Calculated properties

Rh3CoGa2 (space group P2/m) by PBEsol (remark: doubtful: it relaxed to a cell whose proportions differ from the given one's by over 8%; without LO-TO splitting) → highest-frequency Γ mode without LO–TO splitting 249 cm-1
brownmillerite-type In₂Sr₂O₅, uniaxially strained by +1.6% along [100] by r2SCAN → computed smallest direct gap 1.407 eV
Ga₄CO₄ (space group No. 36) by vdW-DF2 (remark: doubtful) → harmonic average of the effective mass of holes over crystal directions 0.706 m₀
Sn₂HfSe₆ (space group No. 148), uniaxially strained by +3.6% along [112̄0] by rVV10 → computed VBM–CBM gap 0.00 eV
Ru₃ZrSi₂ (space group No. 191) by BEEF-vdW → E_f -0.53 eV/atom
AuY₂LiO₂Te₂ (space group No. 115), uniaxially strained by +1.6% along [100] by OFR2 → cell volume per atom 19.4 Å³ per atom
AlNiCoNb (space group No. 216), pressure: 4.5 GPa by r2SCAN (remark: without LO-TO splitting) → highest-frequency Γ mode without LO–TO splitting 322 cm-1
Al₆CuPt (space group No. 123) by OFR2 → cell volume per atom 14.7 Å³ per atom
Ti₂TaZrSi₄ (space group No. 6) by PBEsol → Debye temperature from elastic constants 528.8 K
Ir₂MoTi₃ (space group No. 65), biaxially strained by -1% in the (001) plane by OFR2 → DOS within ~0.2 eV of E_F 0.436 states/eV per atom, elastic strain energy 3.179 meV/atom, ⟨σ_∥⟩ (tension positive) -3.260 GPa
SnRb₂H₆ (space group No. 225), fixed K₂SnH₆ cell by HSE06 → computed smallest direct gap 2.923 eV
Zn₅Sc (space group No. 216) by PET-OMat-S (machine-learned potential) → lowest zone-centre optic mode frequency (negative when imaginary) 71.62 cm-1